Computed values

gallium zinc oxide (amorphous, 1 Ga per 1 Zn), Zn atom (bonded to 3 O and 1 H; to 4 O without the defect; 1.90 Å from the defect) at an O vacancy holding one H (charge +1; as H on metal; the missing O was bonded to 1 Ga and 2 Zn; nearest metals Ga at 1.7 Å, Zn at 2.0 Å, Zn at 2.2 Å, Zn at 2.9 Å and Zn at 3.8 Å); r²SCAN (remark: such values missed their lab check; a learned potential made the glass); quadrupole coupling C_Q of ⁶⁷Zn -27.2 MHz; field-gradient asymmetry η 0.53
amorphous In-Zn oxide (In:Zn = 1:2), Zn atom (bonded to 4 O at 1.91 to 2.04 Å), defect-free, quenched sample 7; r²SCAN (remark: such values missed their lab check; a learned potential made the glass); quadrupole coupling C_Q of ⁶⁷Zn -21.3 MHz; field-gradient asymmetry η 0.32
gallium zinc oxide (amorphous, 1 Ga per 5 Zn), Zn atom (bonded to 4 O at 1.91 to 2.06 Å), defect-free, quenched sample 5; HSE06 on r²SCAN geometries (remark: such values missed their lab check; a learned potential made the glass); quadrupole coupling C_Q of ⁶⁷Zn -22.8 MHz
gallium zinc oxide (amorphous, 2 Ga per 1 Zn), Zn atom (bonded to 4 O; 3.61 Å from the defect) at interstitial H (charge +1; as a hydroxyl; nearest metals Ga at 2.4 Å, Zn at 2.5 Å, Ga at 2.5 Å, Ga at 2.6 Å and Zn at 3.3 Å); LAK on r²SCAN geometries (remark: such values missed their lab check; a learned potential made the glass; the sign means little, as η is near 1); quadrupole coupling C_Q of ⁶⁷Zn 28.1 MHz
a-In–Ga–Zn–O with cation ratio In:Ga:Zn = 2:1:3, Zn atom (bonded to 4 O; 2.18 Å from the defect) at an O vacancy (charge +2; the missing O was bonded to 1 In, 1 Ga and 2 Zn; nearest metals Zn at 2.2 Å, Ga at 2.3 Å, Zn at 2.4 Å, In at 2.6 Å and Zn at 3.4 Å); HSE06 on r²SCAN geometries (remark: such values missed their lab check; a learned potential made the glass); quadrupole coupling C_Q of ⁶⁷Zn 22.2 MHz
a-In–Ga–Zn–O with cation ratio In:Ga:Zn = 1:4:1, Zn atom (bonded to 5 O; 3.55 Å from the defect) at interstitial H (charge +1; as a hydroxyl; nearest metals Ga at 2.3 Å, Zn at 2.4 Å, Zn at 2.4 Å, Ga at 2.7 Å and Ga at 3.0 Å); r²SCAN (remark: such values missed their lab check; a learned potential made the glass; the sign means little, as η is near 1); quadrupole coupling C_Q of ⁶⁷Zn -27.0 MHz; field-gradient asymmetry η 0.91
gallium zinc oxide (amorphous, 1 Ga per 2 Zn), Zn atom (bonded to 4 O; 3.53 Å from the defect) at an O vacancy (charge +2; the missing O was bonded to 1 Ga and 2 Zn; nearest metals Zn at 1.7 Å, Ga at 2.6 Å, Zn at 3.1 Å, Zn at 3.2 Å and Ga at 3.3 Å); HSE06 on r²SCAN geometries (remark: such values missed their lab check; a learned potential made the glass); quadrupole coupling C_Q of ⁶⁷Zn 27.2 MHz
a-In–Ga–Zn–O with cation ratio In:Ga:Zn = 1:1:2, Zn atom (bonded to 4 O at 1.83 to 2.34 Å), defect-free, quenched sample 7; r²SCAN (remark: such values missed their lab check; a learned potential made the glass); quadrupole coupling C_Q of ⁶⁷Zn 42.0 MHz; field-gradient asymmetry η 0.82
amorphous In-Zn oxide (In:Zn = 1:1), Zn atom (bonded to 4 O at 1.99 to 2.01 Å), defect-free, quenched sample 7; r²SCAN (remark: such values missed their lab check; a learned potential made the glass); quadrupole coupling C_Q of ⁶⁷Zn 10.3 MHz; field-gradient asymmetry η 0.40
amorphous In-Ga-Zn oxide (In:Ga:Zn = 5:1:3), Zn atom (bonded to 4 O; 2.81 Å from the defect) at an O vacancy (charge +2; the missing O was bonded to 2 In and 2 Zn; nearest metals In at 2.1 Å, Zn at 2.4 Å, In at 2.6 Å, Zn at 2.8 Å and Zn at 2.8 Å); LAK on r²SCAN geometries (remark: such values missed their lab check; a learned potential made the glass; includes a lasting rearrangement of the glass); quadrupole coupling C_Q of ⁶⁷Zn 15.9 MHz
amorphous In-Zn oxide (In:Zn = 5:1), Zn atom (neighbours O at 1.98, 1.98, 2.00 and 2.04 Å; nearest metal In at 3.10 Å; 2.34 Å from the defect) at interstitial H (charge +1; as a hydroxyl; nearest metals Zn at 2.3 Å, Zn at 2.3 Å, In at 2.5 Å, In at 2.6 Å and In at 2.7 Å); r²SCAN (remark: such values missed their lab check; a learned potential made the glass); quadrupole coupling C_Q of ⁶⁷Zn -16.5 MHz; field-gradient asymmetry η 0.24
indium zinc oxide (amorphous, 2 In per 1 Zn), Zn atom (bonded to 4 O at 1.87 to 2.06 Å), defect-free, quenched sample 6; HSE06 on r²SCAN geometries (remark: such values missed their lab check; a learned potential made the glass); quadrupole coupling C_Q of ⁶⁷Zn 23.2 MHz
indium zinc oxide (amorphous, 1 In per 3 Zn), Zn atom (bonded to 4 O; 3.99 Å from the defect) (the lower in coupling of 2 such) at an O vacancy with one H 3.0 Å away (charge -1; as H on metal; the missing O was bonded to 1 In and 3 Zn; the metals nearest to the vacant site are Zn at 1.4 Å, Zn at 1.5 Å, In at 2.1 Å, Zn at 2.5 Å and Zn at 3.2 Å); LAK on r²SCAN geometries (remark: such values missed their lab check; a learned potential made the glass; it may ionize in a larger cell; metals trap two of the electrons, and in HSE06 such forms are almost never as stable as charge +1); quadrupole coupling C_Q of ⁶⁷Zn -13.1 MHz
amorphous In-Ga-Zn oxide (In:Ga:Zn = 1:3:6), Zn atom (bonded to 5 O; 3.64 Å from the defect) at an O vacancy holding one H (charge -1; as H on metal; the missing O was bonded to 4 Zn; nearest metals Zn at 1.6 Å, Zn at 1.8 Å, Zn at 1.8 Å, Zn at 2.3 Å and Zn at 3.1 Å); r²SCAN (remark: such values missed their lab check; a learned potential made the glass; metals trap two of the electrons, and in HSE06 such forms are almost never as stable as charge +1); quadrupole coupling C_Q of ⁶⁷Zn -18.0 MHz; field-gradient asymmetry η 0.68
a-In–Ga–Zn–O with cation ratio In:Ga:Zn = 1:2:1, Zn atom (bonded to 4 O; 3.46 Å from the defect) at an O vacancy (charge +2; the missing O was bonded to 1 In, 2 Ga and 1 Zn; nearest metals In at 2.2 Å, Ga at 2.3 Å, Ga at 2.3 Å, Zn at 2.4 Å and Ga at 3.2 Å); LAK on r²SCAN geometries (remark: such values missed their lab check; a learned potential made the glass; includes a lasting rearrangement of the glass); quadrupole coupling C_Q of ⁶⁷Zn 25.3 MHz
InGaZnO4 (amorphous, low density, 5.24 g/cm³), Zn atom (bonded to 3 O; to 4 O without the defect; 1.80 Å from the defect) at an O vacancy with one H 2.5 Å away (charge -1; as H on metal; the missing O was bonded to 2 In and 2 Zn; the metals nearest to the vacant site are In at 1.7 Å, Zn at 1.8 Å, In at 2.1 Å, Zn at 2.3 Å and Ga at 3.4 Å); r²SCAN (remark: such values missed their lab check; a learned potential made the glass; it may ionize in a larger cell; metals trap two of the electrons, and in HSE06 such forms are almost never as stable as charge +1; the sign means little, as η is near 1); quadrupole coupling C_Q of ⁶⁷Zn 26.4 MHz; field-gradient asymmetry η 0.90
a-In–Ga–Zn–O with cation ratio In:Ga:Zn = 1:1:4, Zn atom (bonded to 4 O; 3.98 Å from the defect) at interstitial H (charge +1; as a hydroxyl; nearest metals Zn at 2.3 Å, Ga at 2.4 Å, Zn at 2.5 Å, Ga at 2.6 Å and Zn at 3.1 Å); HSE06 on r²SCAN geometries (remark: such values missed their lab check; a learned potential made the glass; includes a lasting rearrangement of the glass); quadrupole coupling C_Q of ⁶⁷Zn 14.5 MHz
indium zinc oxide (amorphous, 1 In per 5 Zn), Zn atom (bonded to 4 O; 3.50 Å from the defect) at interstitial H (charge +1; as a hydroxyl; nearest metals Zn at 2.4 Å, Zn at 2.4 Å, Zn at 2.5 Å, Zn at 2.6 Å and Zn at 2.7 Å); HSE06 on r²SCAN geometries (remark: such values missed their lab check; a learned potential made the glass; includes a lasting rearrangement of the glass); quadrupole coupling C_Q of ⁶⁷Zn -7.2 MHz